DFT (r2SCAN) run on BaLaPt4 intermetallic in No. 216 finished: resistivity ρ at 300 K = 39.5 μΩ-cm
DFT (r2SCAN) run on Cu2LaAsP in No. 107 finished: resistivity ρ at 300 K = 34.1 μΩ-cm
DFT (r2SCAN) run on L12 TiAl3 in Pm-3m (remark: doubtful: two programs disagree under PBEsol) finished: resistivity ρ at 300 K = 10.8 μΩ-cm [observed: TiAl3 (phase not stated): resistivity 16.5 μΩ cm (fused sample)]
DFT-PBEsol run on Hf2Nb2In intermetallic in No. 139 finished: resistivity ρ at 300 K = 30.7 μΩ-cm
DFT-PBEsol run on Al2Cu intermetallic in No. 15 finished: resistivity ρ at 300 K = 5.7 μΩ-cm [observed: Al2Cu (body-centered tetragonal, I4/mcm): resistivity 8 μΩ cm]
DFT (r2SCAN) run on Mg2AuAg intermetallic in No. 225 finished: resistivity ρ at 300 K = 4.6 μΩ-cm
DFT (r2SCAN) run on ZnZr6Sn intermetallic in No. 187 (remark: doubtful) finished: resistivity ρ at 300 K = 76.4 μΩ-cm
DFT-PBEsol run on vanadium titanium tungsten silicide (VTiWSi6) in No. 3 finished: resistivity ρ at 300 K = 37.6 μΩ-cm
DFT (r2SCAN) run on Sc2CuSi2 in P4/mbm, on the lattice of Sc2AgSi2 finished: resistivity ρ at 300 K = 48.5 μΩ-cm
DFT-PBEsol run on Y3RuAl3Sn2 in P-62m finished: resistivity ρ at 300 K = 65.8 μΩ-cm
DFT-PBEsol run on TiAlSb in P4/nmm, on the lattice of TiGaSb finished: resistivity ρ at 300 K = 39.4 μΩ-cm
DFT-PBEsol run on Pd2AuIn intermetallic in No. 123 finished: resistivity ρ at 300 K = 9.1 μΩ-cm
DFT (r2SCAN) run on TiRhZn intermetallic in No. 164 finished: resistivity ρ at 300 K = 42.0 μΩ-cm
DFT (r2SCAN) run on TiZr2Pt intermetallic in No. 40, on the lattice of TiNb2Pt finished: resistivity ρ at 300 K = 56.3 μΩ-cm
DFT (r2SCAN) run on lutetium gallium telluride (Lu2GaTe) in No. 166 finished: resistivity ρ at 300 K = 39.5 μΩ-cm
DFT-PBEsol run on VMo intermetallic in No. 129 finished: resistivity ρ at 300 K = 6.0 μΩ-cm
DFT (r2SCAN) run on ordered Hf0.25Zr0.75 in No. 25 finished: resistivity ρ at 300 K = 40.9 μΩ-cm
DFT (r2SCAN) run on ZrTiAg2Si4 in P4mm finished: resistivity ρ at 300 K = 41.8 μΩ-cm
DFT (r2SCAN) run on TaPtZn2 intermetallic in No. 99 finished: resistivity ρ at 300 K = 18.3 μΩ-cm
DFT-PBEsol run on zirconium vanadium indium carbide (Zr3VIn2C2) in No. 156 finished: resistivity ρ at 300 K = 26.1 μΩ-cm
DFT (r2SCAN) run on Zr4GeC2As in No. 187 finished: resistivity ρ at 300 K = 35.5 μΩ-cm
DFT-PBEsol run on Ti2Zn2InGa intermetallic in No. 187 (remark: doubtful) finished: resistivity ρ at 300 K = 45.8 μΩ-cm
DFT-PBEsol run on hexagonal MoP, +1.5% biaxial strain in the (0001) plane finished: resistivity ρ at 300 K = 10.9 μΩ-cm
DFT (r2SCAN) run on NiCu2In in P4/mmm finished: resistivity ρ at 300 K = 7.9 μΩ-cm